Crystal & Symmetry & System & Theory & WF [eV] \\
\hline
ordered Hg0.5Mg0.5S & P4/mmm, No. 123 & (110) surface plane, 8.0 Å thick & PBEsol & 4.84 \\
Ag1 Au1 & Pmmn, No. 59 & (010) surface plane, 12.1 Å thick & PBEsol & 4.71 \\